First-principles data

Formula	Space group	Case	Functional	Ionization energy [eV]
monoclinic ordered WSe<sub>0.5</sub>Te<sub>1.5</sub>	P2/m, #10	free-standing 2D crystal, number of layers: 4	HSE06	4.8
Sc2Zn2O5	P-3m1	(10-10) surface, 5.5 Å film	PBEsol	6.3
orthorhombic RbAgH<sub>2</sub>Br<sub>4</sub> (010)	I222, #23	film thickness 8.1 Å	HSE06	7.0
magnesium bismuthide (Mg<sub>3</sub>Bi<sub>2</sub>)	-	(0001)-oriented slab, thickness ≈ 14 Å, Sb substituted for the outermost Bi	PBEsol	5.3